Calculated properties

Crystal, Space group, System, Method, Remark, Result
SrGe2I6, -, "neutral I vacancy (next to 3 Ge) in a sheet, 27-atom cell", DFT (PBEsol), -, ionisation energy 4.49 eV
Ti2VN3, P21/m, "(010) surface, 8.8 Å film", MGGAC, -, DOS near E_F (about ±0.2 eV) 0.405 states/eV per atom
RaSrNiWO6, #216, "S dopant on an O site (S_O), 1 of 24 replaced", BEEF-vdW, not the ground state; doubtful: it includes the strain energy of another functional's geometry, energy of substitution 3.38 eV
TiVO3 (titanium vanadium oxide), #11, "(100) surface plane, t_film = 9.1 Å", DFT (r2SCAN), -, magnetization M 0.54 μB per atom